Simulation summary

- monoclinic wolframite-type cupric tungstate: r²SCAN+U+rVV10 mass density 8.00 g/cm3, ΔE vs. competing phases 8 meV atom⁻¹ [experiment: CuWO4 (distorted wolframite, P-1): density = 7.79 g/cm³ (single crystal, X-ray density, X-ray diffraction)]
- InTiO (P1, no. 1): DFT-r2SCAN mass density 6.22 g/cm3, atomization energy per atom 5.12 eV/atom, total density of states (TDOS) at EF 0.27 per eV per atom
- RuV2O7 (Cmmm): r²SCAN+rVV10 mass density 3.63 g/cm3, atomization energy per atom 5.73 eV/atom
- As₄Te₂S₄ (I4₁/amd, no. 141): r²SCAN+rVV10 mass density 3.07 g/cm3, ΔE vs. competing phases 172 meV atom⁻¹, atomization energy per atom 2.91 eV/atom
- NbCr₂P₂ (P-3, no. 147): DFT-r2SCAN mass density 5.17 g/cm3, ΔE vs. competing phases 442 meV atom⁻¹, atomization energy per atom 4.28 eV/atom, total density of states (TDOS) at EF 0.17 per eV per atom
- Hf₃WN₆ (R-3, no. 148): DFT-r2SCAN mass density 10.89 g/cm3, ΔE vs. competing phases 9 meV atom⁻¹, atomization energy per atom 7.05 eV/atom
- MoTe (P6₃/m, no. 176), treated as non-magnetic: r²SCAN+rVV10 mass density 6.83 g/cm3, atomization energy per atom 4.49 eV/atom, total density of states (TDOS) at EF 0.433 per eV per atom
- CaNiScO₄ (P2₁, no. 4): r²SCAN+U mass density 4.52 g/cm3, ΔE vs. competing phases 90 meV atom⁻¹
- Li₃GeS₂ (P2/m, no. 10): DFT-r2SCAN mass density 2.43 g/cm3, ΔE vs. competing phases 40 meV atom⁻¹, atomization energy per atom 3.58 eV/atom
- Cs2CeF6 (C2/c): r²SCAN+rVV10 mass density 5.08 g/cm3, atomization energy per atom 4.93 eV/atom
- RbBaHgSb (F-43m): DFT-r2SCAN mass density 5.98 g/cm3, atomization energy per atom 2.23 eV/atom
- SrLa₃Mn₃AlSi₄B₁₂ (P1, no. 1): DFT-r2SCAN mass density 4.74 g/cm3, ΔE vs. competing phases 32 meV atom⁻¹, atomization energy per atom 5.55 eV/atom, total density of states (TDOS) at EF 0.28 per eV per atom
- cadmium polonide (Pnnm, no. 58): DFT-PBEsol mass density 7.46 g/cm3, ΔE vs. competing phases 28 meV atom⁻¹, total density of states (TDOS) at EF 0.01 per eV per atom [experiment: CdPo (sphalerite, F-43m): density = 7.2 g/cm³]
- MgGa₂SnO₆ (Pna2₁, no. 33): DFT-r2SCAN mass density 5.66 g/cm3, atomization energy per atom 4.96 eV/atom
- InAlSe₂ (I4/mcm, no. 140): r²SCAN+rVV10 mass density 4.91 g/cm3, atomization energy per atom 3.73 eV/atom, total density of states (TDOS) at EF 0.018 per eV per atom
- TmPtScO5 (P3m1): DFT-r2SCAN mass density 8.55 g/cm3, ΔE vs. competing phases 69 meV atom⁻¹
- Ni₃RuSb₃ (Cc, no. 9): r²SCAN+rVV10 mass density 9.42 g/cm3, ΔE vs. competing phases 62 meV atom⁻¹, atomization energy per atom 4.43 eV/atom, total density of states (TDOS) at EF 0.53 per eV per atom
- NiCoSe4 (P21/c): DFT-PBEsol mass density 7.45 g/cm3, ΔE vs. competing phases 18 meV atom⁻¹, total density of states (TDOS) at EF 0.68 per eV per atom
- Fe3Ni2Cu3 (P2/m): DFT-r2SCAN mass density 8.66 g/cm3, ΔE vs. competing phases 51 meV atom⁻¹, atomization energy per atom 4.38 eV/atom, total density of states (TDOS) at EF 0.47 per eV per atom
- plumbous iodide (Fm-3m, no. 225): DFT-r2SCAN mass density 6.14 g/cm3, ΔE vs. competing phases 124 meV atom⁻¹, atomization energy per atom 2.42 eV/atom [experiment: PbI2 (C6 type, P-3m1): density = 6.06 g/cm³; PbI2 (P-3m1): cohesive energy = 139.7 kcal/mol]
- BC8 germanium: DFT-r2SCAN mass density 5.70 g/cm3, ΔE vs. competing phases 167 meV atom⁻¹, atomization energy per atom 3.71 eV/atom, total density of states (TDOS) at EF 0.10 per eV per atom [experiment: density = 5846 kg/m³, or 5.846 g/cm³ (δ, cubic, metastable, decompressed from high pressure); Ge (Fd-3m): cohesive energy = 377 kJ/mol (atomisation enthalpy)]
- Li₃S₂ (R-3, no. 148): DFT-r2SCAN mass density 1.67 g/cm3, ΔE vs. competing phases 119 meV atom⁻¹, atomization energy per atom 3.36 eV/atom
- Rb₂NiO₃ (Cmcm, no. 63): DFT-r2SCAN mass density 3.92 g/cm3, ΔE vs. competing phases 62 meV atom⁻¹, atomization energy per atom 3.65 eV/atom
- selenious anhydride (P4₂/mbc, no. 135): DFT-r2SCAN mass density 4.05 g/cm3, atomization energy per atom 3.44 eV/atom [experiment: density = 4.161 g/cm³ (downeyite, X-ray)]
- MnRu₂Se₅ (Cmc2₁, no. 36): r²SCAN+rVV10 mass density 7.52 g/cm3, ΔE vs. competing phases 53 meV atom⁻¹, atomization energy per atom 4.39 eV/atom, total density of states (TDOS) at EF 0.02 per eV per atom
- CaAuSb (P6₃/mmc, no. 194): r²SCAN+rVV10 mass density 7.91 g/cm3, ΔE vs. competing phases 10 meV atom⁻¹, atomization energy per atom 3.84 eV/atom, total density of states (TDOS) at EF 0.04 per eV per atom
- TaFe₂Rh (Fm-3m, no. 225): DFT-r2SCAN mass density 11.79 g/cm3, ΔE vs. competing phases 173 meV atom⁻¹, atomization energy per atom 5.78 eV/atom, total density of states (TDOS) at EF 1.09 per eV per atom
- NiIn4C2 (Pm): DFT-r2SCAN mass density 6.44 g/cm3, ΔE vs. competing phases 67 meV atom⁻¹, atomization energy per atom 4.23 eV/atom, total density of states (TDOS) at EF 0.30 per eV per atom
- Mg₄HfN₄ (R-3m, no. 166): DFT-r2SCAN mass density 5.27 g/cm3, ΔE vs. competing phases 208 meV atom⁻¹, atomization energy per atom 4.65 eV/atom
- Mg₃O₂(TeO₃) (P-1, no. 2): r²SCAN+rVV10 mass density 4.47 g/cm3, ΔE vs. competing phases 114 meV atom⁻¹, atomization energy per atom 4.80 eV/atom
- FeNi₃ (P6₃/mmc, no. 194): DFT-r2SCAN mass density 8.89 g/cm3, ΔE vs. competing phases 21 meV atom⁻¹, atomization energy per atom 4.76 eV/atom, total density of states (TDOS) at EF 0.65 per eV per atom
- In9B (P63/mmc): DFT-r2SCAN mass density 6.52 g/cm3, atomization energy per atom 2.65 eV/atom, total density of states (TDOS) at EF 0.39 per eV per atom